Calculated properties

HSE06 predicts that a neutral Ba vacancy in Ba2Au4In3Sb [P-4m2] (30-atom cell) has a density of states N(E) averaged over approximately E_F ± 0.4 eV of 0.403 states/eV per atom.
HSE06 gives monoclinic TaNbSnO6 [No. 5] a mean atomic volume of 13.0 Å³/atom.
r2SCAN gives Sr3Ga8 [P-1] a density of states N(E) averaged over approximately E_F ± 0.4 eV of 0.351 states/eV per atom.
r2SCAN predicts that the point defect Ti_Sr in orthorhombic SrSnO3 [No. 74] (1/8 substitution) has a substitutional energy of 3.25 eV.
PBEsol gives a neutral Si vacancy in ZnSiO3 [R32] (40-atom cell, from the pure elements) (remark: doubtful) a formation energy E_f of 11.29 eV.
PET-OMat-S (machine-learned potential) gives cubic Nb2Ru6B [No. 225] a frequency of the lowest Γ-point optical mode (negative values denote imaginary frequencies) of 121.1 cm^-1.
HSE06 predicts that Pt16Au2Ag9 [Cm] (middle pair) (remark: doubtful: it includes the strain energy of another functional's geometry) has a pair interaction energy E_int (negative values indicate attraction) of 0.012 eV.
PBEsol gives a neutral O vacancy (site 1 of 7) in Ba2Zr6O13 [C2/m] (42-atom cell) a density of states N(E) averaged over approximately E_F ± 0.4 eV of 0.150 states/eV per atom.
r2SCAN+rVV10 predicts that the point defect S_N (next to 3 Hf and 3 Nb) in trigonal HfTiNbN3 [No. 156] (1/27 substitution) (remark: doubtful: the result may have an error that comes from the set-up or the analysis) has a density of states N(E) averaged over approximately E_F ± 0.4 eV of 0.390 states/eV per atom.
PBEsol predicts that monoclinic Hf4NiGe4 [No. 12] has a density of states N(E) averaged over approximately E_F ± 0.2 eV of 0.496 states/eV per atom, a modulus of rigidity (Hill average) of 85.42 GPa, a VRH-averaged elastic modulus E of 216.0 GPa, a Poisson's ratio (Voigt–Reuss–Hill average) of 0.265, a longitudinal wave velocity of the polycrystalline aggregate of 4.787 km s⁻¹ and a S-wave velocity of the polycrystalline material of 2.709 km s⁻¹.
PBEsol predicts that a (110)-oriented surface of tetragonal Mg4ScRh5 [No. 123] (6.6 Å thin film) has a density of states N(E) averaged over approximately E_F ± 0.2 eV of 0.906 states/eV per atom.
optPBE-vdW gives rhombohedral Al8C3N4 [No. 166] a density of states N(E) averaged over approximately E_F ± 0.4 eV of 0.091 states/eV per atom.
vdW-DF-cx gives Al substituting for Zn in LaPt2ZnSi [P4/nmm] (25% Al) a density of states N(E) averaged over approximately E_F ± 0.4 eV of 0.689 states/eV per atom.
r2SCAN gives the point defect Ga_Cd in tetragonal KNaCdSnS4 [No. 82] (1/4 substitution) a substitutional energy of 1.30 eV.
r2SCAN gives BaPdSe2 [Cmcm] a calculated band-gap energy of 0.33 eV.
r2SCAN+D3(BJ)+SOC gives the point defect Cl_S (6-fold site) in cubic Sc6ZrS8 [No. 225] (1/32 substitution) a density of states N(E) averaged over approximately E_F ± 0.4 eV of 0.489 states/eV per atom.